Calculations on S on As's site next to interstitial H in zinc-blende GaAs in F-43m (charge +1, spin 1/2, about C3v symmetry, nucleus: As with 4 Ga at 2.44 to 2.45 Å, 8.52 Å from the atom with the most spin, mean of 3 alike) with DFT-HSE06 (remark: this charge is never the stable one; the isotropic part lacks core polarization; in a test radical the isotropic part was over 25% off the all-electron value) yield a Fermi contact hyperfine constant of ⁷⁵As of 21.8 MHz and a b(⁷⁵As) (anisotropic hf term, A∥ = a + 2b) of 4.55 MHz.